amorphous Ga-Zn mixed oxide with a molar Ga-to-Zn ratio of 2:1, O atom (bonded to 2 Ga and 1 Zn; 3.17 Å from the defect) at an O vacancy (charge 0; the missing O was bonded to 2 Ga and 1 Zn; nearest metals Ga at 1.4 Å, Ga at 1.7 Å, Zn at 2.3 Å, Ga at 3.1 Å and Ga at 3.1 Å) by r2SCAN (remark: not checked against measurements; a learned potential made the glass; with the core hole its sign may differ) -> O 1s XPS binding energy shift (initial-state approximation) referenced to the mean of all O sites in the defect-free film -0.44 eV, initial-state oxygen 1s core-electron binding energy minus that of the same atom without the defect 0.20 eV